DFT results

tetragonal P42/nmc HfO2 with Y and Mo substituting 6.25% and 3.12% of the cations, respectively, zero stress, one Hf29Y2MoO64 special quasirandom structure (SQS) | HSE06 (remark: not checked against measurements; the tetragonal cell is distorted, and is tetragonal only on average) | calculated band gap (counting any defect levels): 4.0 eV
NaTaO3 crystallized in a perovskite lattice, orthorhombic Pnma film, (110) epitaxy, isotropic in-plane strain -2% | HSE06 on r2SCAN+rVV10 geometries (remark: not checked against measurements) | calculated band gap: 4.4 eV
layered hexagonal (held flat) Al0.67Sc0.33N with C on 4.17% of the anion sites and O on 4.17% of the anion sites, stress-free, one quasi-random Al32Sc16C2N44O2 cell | HSE06 on r2SCAN+rVV10 geometries (remark: this method missed its lab check) | calculated band gap (counting any defect levels): 2.3 eV
polar orthorhombic (Pca21) HfO2 with La on 6.25% of the cation sites and Ta on 6.25% of the cation sites, (001) film at +2% biaxial strain, one quasi-random Hf28La2Ta2O64 cell, lowest unconstrained path found for polarization reversal in 32 formula units | HSE06 on r2SCAN+rVV10 geometries | calculated band gap (at the transition state): 5.4 eV